Simulation summary

crystal; space group; system; theory; remark; result
amorphous SiO2 terminated with free OH groups at 1.4 per nm²; -; etch step (*O)3SiF + HF(g) + NH3(g) → (*O)2SiF2 + *OH + NH3(g) (HF breaking the Si-O back bond, with NH3 as the proton's relay), at the Si that starts bonded to F at 1.58, O at 1.63, O at 1.63 and O at 1.65 Å, whose 1.65 Å bond breaks, 1.45 nm² cell; RPBE//r2SCAN+rVV10; "not checked against measurements; one patch of a glass that a learned potential made; one site of one small amorphous model; the surface is metastable, as it has a lower form"; "co-adsorption energy of both molecules before reaction (negative if bound) -0.60 eV; reaction energy (from the separated reactants to the separated products) -1.50 eV; reaction energy (from the separated reactants to the separated products, at the best site found) -1.53 eV; reaction energy (from the separated reactants to the adsorbed products, before desorption) -1.83 eV; desorption energy of the gaseous product 0.32 eV"
NH2/NH-terminated β-Si3N4(10-10) (4.5 NH2 nm⁻², 4.5 NH nm⁻²); -; "band of the Hf-N stretch of N bonded to two C and Hf (mixed with the rock of CH3 bonded to N; 2 modes per cell) at the reacting site after the step N-H* + Hf(NMe2)4 → N-Hf(NMe2)3* + HNMe2, 1.3 nm² cell"; rev-vdW-DF2; "such values missed their lab check in r2SCAN+rVV10; the product may have lower forms; less sure, as it couples to atoms that were held"; harmonic wavenumber (intensity-weighted mean) 512 cm-1
acid hydrolysis of the Si-O bond in Si(OH)2F-OH by aqueous H3O⁺; -; 3 further explicit waters, etchant at 1 mol/L, associative path; DLPNO-CCSD(T)/CBS//B3LYP-D4 plus ωB97M-V/SMD solvation; "this method missed its lab check; the change with temperature is unreliable; probably too high, as the hydronium must stay beside the bond"; "log10 of the Eyring rate per bond in s⁻¹ (80 °C, 1 mol/L of etchant) 1.1; log10 of the Eyring rate per bond in s⁻¹ (160 °C, 1 mol/L of etchant) 1.4"
near-interface O vacancy in HfO2/Si(001); -; 1.1 Å into the amorphous HfO2 from interface 1, the upper (001) face of Si against HfO2, total charge 0, reaction: the O vacancy + H2 → 2 H on its cations; HSE06 + transition-state theory with a kT/h prefactor; "one path at one site in one model; the bonds that change differ from those named; an end point may not be fully relaxed; more than one step, with one saddle converged; the path dips below its end; not checked against measurements"; "log10 of the zero-point-corrected reverse rate per second (at 125 °C) 0.3; log10 of the zero-point-corrected reverse rate per second (at 400 °C) 5.7"
single interstitial La atom in a-Ru50Zr50; -; relaxed from the largest voids, mean over sites; DFT (r2SCAN); "not checked against measurements; a learned potential made the glass"; "solution energy (against bulk La) 1.29 eV; solution energy at the easiest hop's saddle (against bulk La) 2.63 eV"
carbon dangling bond (three silicon neighbors) with added chlorine near the interface between Al2O3 and the (0001) face of 4H-SiC; -; 1.0 Å into the 4H-SiC from interface 2, the C face, (000-1), of 4H-SiC against Al2O3; DFT (r2SCAN); "one site in one model; a metastable level in HSE06; a lower structure may be missing; includes a wider rearrangement of the stack; the carrier is trapped on other atoms nearby; the same calculation in HSE06 missed its lab check"; transition level above valence band of 4H-SiC (0/-1) 0.82 eV
reaction of Ti(CH3)Cl3 with CH3OH to form Ti(CH3O)(CH3)Cl2 and HCl in the gas phase; -; -; PBE0-D3(BJ)//ωB97X-D3(BJ); the same calculation in ωB97M-V missed its lab check on transition metals' reaction enthalpies; reaction enthalpy at 298 K -5.8 kJ/mol
reaction Mo((CH3)3CN)2Cl2* → Mo((CH3)3CN)2Cl* + Cl* on Mo(110) precovered with 9.1 NH per nm²; -; 1.75 nm² cell; r2SCAN+rVV10//rev-vdW-DF2; "the same calculation in rev-vdW-DF2 missed its lab check on clean surfaces' barriers; the layer rearranges into a higher form than its reference, and a lower one may exist; the layer has a lower arrangement that the search missed; the barrier may be far too high, as the path may not begin at the reactant's lowest pose; no saddle was found on the path"; energy of the proposed path's top above the adsorbed reactant 0.44 eV
indium monophosphide; -; Pt substitutional on In (PtIn), net spin 2 μB at charge +1 and 3 μB at charge 0; HISS; "the spin is unsure; such values missed their lab check"; "relaxation energy (charge +1, from the geometry of charge 0) 0.16 eV; Huang Rhys factor (charge +1, from the geometry of charge 0) 9.2; effective phonon energy (charge +1, along the +1/0 configuration coordinate) 15 meV; relaxation energy (charge 0, from the geometry of charge +1) 0.18 eV; Huang Rhys factor (charge 0, from the geometry of charge +1) 10; effective phonon energy (charge 0, along the +1/0 configuration coordinate) 16 meV"
aqueous oxidation of the Si-B bond of SiH2(OH)-BH3⁻ (a cluster model of boron-doped silicon) by ClO⁻; -; 3 further explicit waters, etchant at 1 mol/L, one-step oxidation; r2SCAN-D4/SMD//B3LYP-D4; "this method missed its lab check; continuum solvation is poor at so high a charge; only the oxidant's O transfer was searched, and its Cl transfer may be much faster"; "Gibbs energy barrier at 25 °C (largest rise from the reactants or any minimum reached first) 53.0 kJ/mol; log10 of the Eyring rate per bond in s⁻¹ (25 °C, 1 mol/L of etchant) 3.5"
reaction Ru(dmbd)(CO)3* → Ru(CH3C(CH2)C(CH2)CH2)(CO)3* + H* on Al-terminated RuAl(100) precovered with 1.2 dmbd per nm²; -; 1.61 nm² cell, dmbd: 2,3-dimethylbutadiene; harmonic transition-state theory on optB88-vdW//rev-vdW-DF2; "the same calculation in rev-vdW-DF2 missed its lab check on clean surfaces' barriers; the barrier may be far too high, as the path may not begin at the reactant's lowest pose; may be too fast, as any rise to the separated fragments isn't counted"; "log10 of the forward rate constant in s⁻¹ (200 °C) -2.3; log10 of the forward rate constant in s⁻¹ (300 °C) 0.2; log10 of the forward rate constant in s⁻¹ (400 °C) 2.0"
amorphous Ga-Zn-O with Ga:Zn = 1:5; -; Zn atom (bonded to 4 O at 1.96 to 2.09 Å), defect-free, quenched sample 7; DFT (r2SCAN); "such values missed their lab check; a learned potential made the glass"; "quadrupole coupling C_Q of ⁶⁷Zn 18.4 MHz; field-gradient asymmetry η 0.15"
amorphous InGaZnO4 with 6.9 OH per nm²; -; "F atom (in F4Mo; bonded to Mo; accepting an H bond from O; one of 2 alike) of the adsorbed product of the step O-H* + O-MoF5* → (O)2MoF4* + HF (earlier: MoF6 binds at O-H and loses F as HF), coverage 0.86 per nm²"; HSE06 ΔSCF on r2SCAN+rVV10 geometries; "its lab check passed, but had no case like this; one small patch, and a learned potential made the glass; the surface is metastable, as it has a lower form; the product may have lower forms; less sure, as electrons probably drifted into a level that the hole pulls down"; core-level F 1s binding energy (from the vacuum level of the adsorbate-free surface, calibrated to one measured line) 689.41 eV
the gas-phase protolysis Ta(CH3O)2(OH)3 + H2O → Ta(CH3O)(OH)4 + CH3OH; -; -; r2SCAN-D4//ωB97X-D3(BJ); the same calculation in ωB97M-V missed its lab check on transition metals' reaction enthalpies; reaction enthalpy at 298 K 15.1 kJ/mol
monoclinic gallium sesquioxide; -; Be substitutional on Ga (BeGa), charge 0, spin 1/2, on the Ga site with 4 O at a mean 1.84 Å, about Cs symmetry, nucleus: Ga with 6 O at 1.94 to 2.09 Å, 4.19 Å from the atom with the most spin, mean of 2 alike; hybrid DFT (HSE06); the isotropic part lacks core polarization; "isotropic ⁶⁹Ga hyperfine coupling a -3.09 MHz; axial ⁶⁹Ga hyperfine coupling b (A∥ = a + 2b) 0.22 MHz"
NiAl; Pm-3m; I migration by the interstitial mechanism, at rest I takes a site of Al and pushes that atom out, under 1 bar each of HI and H2, as if the solution stayed dilute and no compound formed; PBEsol + harmonic transition-state theory on rescaled r2SCAN geometries and vibrations; "not checked against measurements; the lowest interstitial has a host atom off its site, which may take a high barrier to reach; the small cell strains the interstitial, raising its energy; the small cell strains the saddle, raising its energy; one saddle of the network is mostly a move of host atoms, with an assumed prefactor; reaching this path from the most stable site may cost more"; "log10 of the permeability in atoms/(m s) (100 °C) -112.2; log10 of the permeability in atoms/(m s) (400 °C) -54.5; log10 of the permeability in atoms/(m s) (800 °C) -27.8"
gallium mononitride; -; pair made of a Ga vacancy and a B substitutional on Ga (VGa–BGa), charge -2, C1 symmetry, local vibrational mode: the 3rd highest of 5 found about its light atoms, in a phonon gap; DFT (r2SCAN); "its lab check passed, but had no case like this; the defect has a further local mode, which wasn't calculated"; "harmonic wavenumber 450 cm-1; harmonic wavenumber (¹⁰B in place of ¹¹B at the defect's B) 454 cm-1"
single SnS2 sheet placed on a single polar sheet of CuInP2Se6; -; √3×√3 on 1×1 cells, rotated by 30°, the polar layer strained to fit, the polar layer's dipole towards SnS2, which lies on its side with the Cu; optB86b-vdW; "not checked against measurements; sensitive to the choice of valence shells"; "interlayer binding energy 21.56 meV/Å²; interlayer spacing between the facing atomic planes 3.060 Å"
exchange reaction TiI4(g) + Ga(CH3)3(g) → Ti(CH3)I3(g) + Ga(CH3)2I(g); -; -; ωB97X-D3(BJ); -; "transition-state entropy at 298 K and 1 bar (relative to the separated reactants, singlet path, step 1 of 2) -177.1 J/(mol K); zero-point contribution to the transition-state enthalpy (relative to the separated reactants, singlet path, step 1 of 2) 5.2 kJ/mol"
surface reaction CHC(ads) → C2(ads) + H(ads) on RhAl(110) (Al/Rh termination, Al precoverage 15.8 nm⁻²); -; 1.01 nm² cell; RPBE//rev-vdW-DF2; "not checked against measurements; the surface itself rearranges; an adsorbed state may be short-lived"; reaction energy (each species adsorbed separately) 0.47 eV
zinc monoxide; P6_3mc, No. 186; wurtzite structure, under a constant hydrostatic pressure of 8 GPa, in tension along [0001], other stresses relaxed, stress and strain counted from the hydrostatic state; DFT (r2SCAN); -; "transverse strain (perpendicular to the load and to [2-1-10], at 1% tensile strain) -0.4 %; transverse strain (perpendicular to the load and to [2-1-10], at 2.5% tensile strain) -0.9 %; transverse strain (perpendicular to the load and to [2-1-10], at 5% tensile strain) -1.9 %; transverse strain (perpendicular to the load and to [2-1-10], at 7.5% tensile strain) -2.8 %; transverse strain (perpendicular to the load and to [2-1-10], at 10% tensile strain) -3.6 %; transverse strain (perpendicular to the load and to [2-1-10], at 12.5% tensile strain) -4.3 %"
amorphous Al2O3 on amorphous InGa3Zn2O8; -; "Ga atom (bonded to 5 O at 1.85 to 2.29 Å; bonded to the added O; 1.4 Å into the amorphous InGa3Zn2O8 from the interface) at interstitial O (charge -2; 0.8 Å into the amorphous InGa3Zn2O8 from the interface) in a stack"; r2SCAN ΔSCF on HSE06 geometries; "atoms' shifts narrowly missed their lab check; one small model of the interface; includes a wider rearrangement of the stack; atoms move off their sites"; core-level Ga 2p binding-energy shift (relative to the same atom without the defect) -0.81 eV
exchange reaction PtH(CH3)(CO)2(g) + BH3(g) → PtH2(CO)2(g) + BH2CH3(g); -; -; CCSD(T)//ωB97X-D3(BJ); not checked against measurements; reaction enthalpy at 298 K -56.3 kJ/mol
amorphous In-Ga-O with In:Ga = 3:1; -; "In atom (with a share of the trapped electrons; neighbours O at 2.11, 2.13, 2.16 and 2.40 Å; nearest metal In at 2.86 Å; 1.75 Å from the defect) at an O vacancy with one H 3.2 Å away (charge -1; as H on metal; the missing O was bonded to 4 In; the metals nearest to the vacant site are In at 1.8 Å, In at 1.8 Å, In at 2.4 Å, In at 3.8 Å and In at 3.8 Å)"; DFT (r2SCAN); "a learned potential made the glass; metals trap two of the electrons, and in HSE06 such forms are almost never as stable as charge +1"; gain of s electrons in the atom's sphere (relative to the same atom without the defect) 0.11
dimerized Ge(100) (2×1) with a monolayer of Cl, one on each dimer atom; -; "O atom (in O4Ru; bonded to Ru, and to Ge of the surface; one of 2 alike) of reacted RuO4 (inserted into a surface bond), coverage 0.78 per nm²"; r2SCAN ΔSCF on r2SCAN+rVV10 geometries; "not checked against measurements; other products may be lower; less sure, as electrons probably drifted into a level that the hole pulls down"; "core-level O 1s binding-energy shift (relative to O bonded to Ru in gaseous RuO4) -3.31 eV; final-state (screening) part of the O 1s shift (relative to O bonded to Ru in gaseous RuO4) -2.29 eV"
gas-phase electron-impact dissociative ionization of BF3(THF) to BF2(THF)⁺ + F, with 2 electrons outgoing; -; thf: tetrahydrofuran; CCSD(T)//ωB97X-D3(BJ); not checked against measurements; thermochemical threshold energy at 0 K 12.04 eV
h-BN; P63/mmc; Mg on B's site next to N on B's site, at the measured lattice, charge 0, spin 1/2, about C1 symmetry, nucleus: B with 3 N at 1.43 to 1.47 Å, 2.45 Å from the atom with the most spin; hybrid DFT (HSE06); -; "quadrupole coupling eQVzz/h of ¹¹B 3.47 MHz; field-gradient asymmetry η 0.30; net spin on the atom (in its Voronoi cell) 0.006 electrons; net s spin on the atom (in its PAW sphere) -0.001 electrons"
pristine TiN(100); -; "C atom (bonded to 3 H and Al; one of 2 alike) of intact adsorbed AlHMe2, coverage 0.86 per nm²"; r2SCAN on r2SCAN+rVV10 geometries; -; Bader charge of C (ground state) -0.66 e
bixbyite In2O3; Ia-3; N on O's site next to Si on In's site, charge +4, C1 symmetry, local vibrational mode: the highest of 6 found about its light atoms, shared by the defect's Si and N; PBEsol at r2SCAN's lattice; "its lab check passed, but had no case like this; the defect has a further local mode, which wasn't calculated"; harmonic wavenumber 982 cm-1
the gas-phase oxidative addition Ir(acac)(cod) + CH3CH2I → Ir(C2H5)(acac)(cod)I; -; acac: acetylacetonate, cod: 1,5-cyclooctadiene; transition-state theory with Eckart tunneling on ωB97M-V//ωB97X-D3(BJ); "this method missed its lab check on rates; may be far slower at low pressure; backside and radical paths weren't searched"; "log10 of the reaction probability per collision (100 °C, high-pressure limit) -24.5; log10 of the reaction probability per collision (200 °C, high-pressure limit) -20.6; log10 of the reaction probability per collision (300 °C, high-pressure limit) -18.1; log10 of the reaction probability per collision (400 °C, high-pressure limit) -16.3"
amorphous In-Ga-O with In:Ga = 1:5; -; "O atom (bonded to 1 In and 2 Ga; 2.67 Å from the defect) at interstitial H (charge -1; as H on metal; nearest metals In at 1.8 Å, In at 2.0 Å, Ga at 2.8 Å, Ga at 2.8 Å and In at 3.2 Å)"; DFT (r2SCAN); "such values missed their lab check; a learned potential made the glass; usually not the lowest form at this charge; includes a lasting rearrangement of the glass"; "quadrupole coupling C_Q of ¹⁷O 3.60 MHz; field-gradient asymmetry η 0.37"
reaction of TaCl5 with CH3CH2OH to form Ta(CH3CH2O)Cl4 and HCl in the gas phase; -; -; PBE0-D3(BJ)//ωB97X-D3(BJ); the same calculation in ωB97M-V missed its lab check on transition metals' reaction enthalpies; reaction enthalpy at 298 K -33.4 kJ/mol